fluorinated ZnO(101̄0) (wurtzite) with F at 11.9 per nm², surface Zn atom (bonded to O and 2 F, and to O of the adsorbate; 0.3 Å below the adsorbate-free surface's top heavy atom) beside intact adsorbed acetylacetone (enol), θ = 0.75 nm⁻² by r2SCAN+rVV10 (remark: the surface is metastable, as it has a lower form; at best metastable, as a reacted form is lower; a bond of the surface opens) → r(Zn-O) 1.88 Å, smallest bonded Zn–F distance 1.91 Å, distance from Zn to its farthest bonded F neighbor 1.98 Å, Zn(surface)-O(adsorbate) bond distance 2.00 Å
rock-salt MgO, complex of a B-on-Mg substitution and a B-on-Mg substitution, charge -1, spin 1/2, about C2v symmetry, nucleus: Mg with 6 O at 2.03 to 2.18 Å, 2.67 Å from the atom with the most spin, mean of 4 alike by DD-PBE0 on HSE06 geometries (remark: the isotropic part lacks core polarization) → A_iso(²⁵Mg) 1.04 MHz, anisotropic ²⁵Mg hyperfine coupling constant b (A∥ = a + 2b) 0.10 MHz
one Br atom on free-standing monolayer h-BN with a four-atom hole (one N and its three neighbours) whose 6 rim atoms each carry one H by r2SCAN+rVV10 (remark: r2SCAN+rVV10 missed the one such barrier measured) → E(TS) − E(sheet) − E(free atom) for passage through the sheet 1.12 eV, energy at the through-sheet transition state with respect to half a Br₂ molecule 2.27 eV, ETS for crossing the sheet vs an adatom on the pristine sheet 1.64 eV
amorphous In2O3, In atom (bonded to 5 O; to 4 O without the defect; 3.25 Å from the defect) at an O vacancy holding one H (charge -1; as H on metal; the missing O was bonded to 3 In; nearest metals In at 1.7 Å, In at 1.9 Å, In at 2.2 Å, In at 3.3 Å and In at 3.7 Å) by r2SCAN (remark: such values missed their lab check, which had only other elements; a learned potential made the glass; the structure isn't a minimum in HSE06; it may ionize in a larger cell; metals trap two of the electrons, and in HSE06 such forms are almost never as stable as charge +1) → quadrupole coupling constant C_Q of ¹¹⁵In -165 MHz, EFG asymmetry parameter η 0.66
shorted metal-ferroelectric-metal structure of Pca2_1 Hf₀.₅Zr₀.₅O₂(111) with Ru(0001) as top and bottom electrodes, 6 cation planes thick, ordered alloy, hcp Ru strained to fit the film, abrupt single-domain model, polarization counted from cubic fluorite, with Zr in place of all the outermost cations at its top interface, polarized toward the top interface by r2SCAN+rVV10 (remark: not checked against measurements) → out-of-plane polarization at the film center normalized to the bulk value 111 %
monoclinic Ga₂O₃, complex of an In-on-Ga substitution and a Mg-on-Ga substitution, charge +1, spin 1, on the Ga site with 6 O at a mean 2.00 Å and the Ga site with 6 O at a mean 2.00 Å, about C1 symmetry, nucleus: O with 2 Ga at 1.91 to 2.10 Å and 1 Mg at 2.12 Å, 3.17 Å from the atom with the most spin by DD-PBE0 on HSE06 geometries → ¹⁷O isotropic hyperfine coupling constant -27.1 MHz, axial component of the ¹⁷O hyperfine tensor, (A∥ − A_iso)/2 -65.3 MHz, ¹⁷O quadrupolar coupling constant CQ -14.2 MHz, integrated spin magnetization in the atom's Voronoi volume 0.884 electrons
(CH₃)₃CNH₂* → CH₃C(CH₂)(CH₃)NH₂* + H* on Rh(111) at a MeCp precoverage of 1.9 nm⁻², surface cell area 1.57 nm² by harmonic transition-state theory on optB88-vdW//rev-vdW-DF2 (remark: the same calculation in rev-vdW-DF2 missed its lab check on clean surfaces' barriers; any barrier to entering the layer is left out; may be too fast, as any rise to the separated fragments isn't counted) → log10 of the probability of reaction per impinging gas molecule at 300 °C, provided the layer does not block it -0.6
near-interface As_Ga in the Al₂O₃/As-terminated GaAs(001) system, 2.5 Å toward the GaAs interior from interface 2, at the lower, As-terminated (001) face of GaAs against Al₂O₃, 4 As neighbour shell by HSE06 (remark: one site in one model; a metastable level; this method missed its lab check) → (+1/0) charge transition level above the VBM of amorphous Al₂O₃ 3.78 eV, CTL (+1/0) depth below the a-Al₂O₃ CBM 1.66 eV
a-HfO₂ between two TiN(001) contacts, Ti atom (bonded to 5 N at 2.03 to 2.12 Å and 1 O at 2.21 Å; bonded to the added O; 4.2 Å into the electrode from the electrode's outer plane) at O on N's site (4.2 Å into the electrode from the electrode's outer plane) in a stack by r2SCAN ΔSCF (remark: atoms' shifts narrowly missed their lab check; one small model of the interface; the stack has a lower, rebuilt form) → ΔEB(Ti 2p) relative to the same atom in the defect-free system -0.04 eV
an O vacancy with 2 N in place of 2 O beside it near the interface of amorphous Al2O3 on amorphous InGaZnO4, 2.4 Å into the amorphous InGaZnO4 from interface 1 by HSE06 (remark: one site in one model; involves a charge at which two N have bonded as N2 or its anion) → total spin moment in charge state +6 0.00 Bohr magnetons
θ-Al₂O₃ (C2/m, monoclinic), H interstitial, N↑ − N↓ equivalent to 1 μB at q = 0 and 0 μB at q = -1 by r2SCAN (remark: one charge is never the lowest (negative U)) → generalized coordinate change ΔQ, charge states 0/-1 1.67 amu^½ Å, largest atomic displacement between the 0 and -1 charge states 0.36 Å
clean β2(2×4) reconstruction of GaAs(001), reaction CBr4(g) → CBr3* + Br* (dissociative adsorption) at the two atoms of one dimer (bare As and bare As), top-dimer site, 2.55 nm² simulation cell by r2SCAN+rVV10 (remark: not checked against measurements) → energy of the product relative to the separated reactants -1.18 eV
tetragonal (P42/nmc) ZrO2 with Ge on 3.12% of the cation sites and Ce on 3.12% of the cation sites, stress-free, one quasi-random Zr30GeCeO64 cell by LDA (remark: the same calculation in r2SCAN+rVV10 missed its lab check) → ΔE relative to the polar Pca2_1 phase -28.6 meV per formula unit
the reaction Ni(dmap)2* → Ni(dmap)* + dmap* on Al-terminated NiAl(100), dmap: 1-dimethylamino-2-propoxide by r2SCAN+rVV10//rev-vdW-DF2 (remark: this method puts whole depositions too far uphill; a bond is so stretched that an adsorbate may be little more than its pieces) → reaction energy for separately adsorbed reactants and products -0.75 eV
the gas-phase ligand exchange RhHCl2 + BH3 → RhH2Cl + BH2Cl by r2SCAN-D4//ωB97X-D3(BJ) (remark: not checked against measurements) → ΔrH(298 K) -51.6 kJ mol⁻¹
Si dangling bond (Ge, O, Si back bonds) near the interface in HfO₂/SiO₂/Si₀.₇₅Ge₀.₂₅(001) strained to match Si, 0.6 Å into the Si0.75Ge0.25 from interface 1, the upper (001) face of Si0.75Ge0.25 against SiO2, total charge 0, reaction: Si-F → bare Si + F in a nearby bond by HSE06 (remark: one path at one site in one model; more than one step, with one saddle converged; a lower spin state wasn't relaxed; not checked against measurements) → activation energy of the forward reaction 3.02 eV, back-reaction barrier, Eb,rev 0.71 eV
germanium-doped cubic BN (space group F-43m), 6.25% B-site substitution, 5.3×10²¹ cm⁻³, neutral dopants in a periodic supercell, undoped r2SCAN lattice parameters, without SOC by HSE06 on r2SCAN geometries (remark: this method missed its lab check) → calculated bandgap shift of the undoped host with the same number of added electrons and a uniform compensating background -0.188 eV, electron optical mass in the jellium-doped pure host at equal carrier density 0.452 m_e, Drude plasma frequency of the pristine host with the same electron concentration and a uniform compensating background 4.03 eV
SiH₃Br* → SiH₃* + Br* on the Si/Ti-terminated C54-TiSi₂(131) surface (lattice parameters a < b < c) by rev-vdW-DF2 (remark: not checked against measurements) → reaction energy for separately adsorbed reactants and products -1.11 eV
tetragonal (P42/nmc) ZrO2 with Ca on 6.25% of the cation sites and compensating vacancies on 3.12% of the O sites, clamped to the polar phase's (001) plane at 0% biaxial strain, in its own lowest orientation, one quasi-random Zr30Ca2O62 cell by HSE06 on r2SCAN+rVV10 geometries (remark: the same calculation in r2SCAN+rVV10 missed its lab check; the polar phase is strongly distorted; the tetragonal cell is distorted, and is tetragonal only on average) → total energy relative to the ferroelectric orthorhombic (Pca2_1) film -4.6 meV per formula unit
O interstitial (O_i) near the interface, m-HfO₂(001) on a-SiO₂, 0.3 Å into the monoclinic HfO2 from interface 2, bonded to 2 O at charge +2, bonded to 2 Hf + 1 Si at charge -2 by HSE06 (remark: one site in one model; the defect moves or rebonds away from this site; its depth differs with its charge) → total spin moment in charge state +1 1 Bohr magnetons, nearest-neighbour distance of the O atom (O–Si), q = +1 1.593 Å, IAO charge of the O atom, charge state +1 -0.92 e, peak single-atom spin from Hirshfeld population analysis, on O, in the +1 charge state 0.55 Bohr magnetons
α-cristobalite SiO2(101) with 4.9 single silanols per nm², C atom (in C10H24N3O3W; bonded to N and 3 C; one of 2 alike) of the adsorbed product of the step O-W(NtBu)2(NMe2)* + O3 → O-W(NtBu)2(NMeCH2-OOOH)* (earlier: W(NtBu)2(NMe2)2 binds at O-H and loses NMe2 as HNMe2), coverage 0.61 per nm² by r2SCAN ΔSCF on r2SCAN+rVV10 geometries (remark: not checked against measurements; the product may have lower forms) → core-level C 1s binding-energy shift (relative to C bonded to N and 3 C in gaseous W(NtBu)2(NMe2)2) 0.36 eV, initial-state part of the C 1s shift (relative to C bonded to N and 3 C in gaseous W(NtBu)2(NMe2)2) 0.86 eV, final-state (screening) part of the C 1s shift (relative to C bonded to N and 3 C in gaseous W(NtBu)2(NMe2)2) -0.50 eV
unmodified ZrN (100) surface, ordered monolayer of the phosphonic acid C6H7O3P (R-PO(OH)2 → RPO3H* + ½ H2, R = phenyl), Γ = 3.82 molecules nm⁻², 2/cell by rev-vdW-DF2 (remark: this kind of calculation missed its lab check) → monolayer height, measured from the uncoated surface's highest atom to the molecules' highest atom with H omitted 6.8 Å
polar orthorhombic (Pca21) ZrO2 with V on 6.25% of the cation sites and N on 3.12% of the anion sites, stress-free, one quasi-random Zr30V2O62N2 cell, uniform polarization reversal with the polar and spacer layers swapping roles by r2SCAN (remark: the same calculation in r2SCAN+rVV10 missed its lab check; real films switch at far lower fields) → intrinsic switching field from the maximum slope of the energy path, forward 7.7 MV/cm, intrinsic coercive field from the maximum slope of the switching path, backward 3.7 MV/cm
an extra P atom in amorphous Ru72B28, relaxed from the largest voids, mean over sites by r2SCAN (remark: not checked against measurements; a learned potential made the glass; some hops end in hardly any well) → dissolution energy at the saddle point of the lowest-barrier hop, relative to bulk P 0.59 eV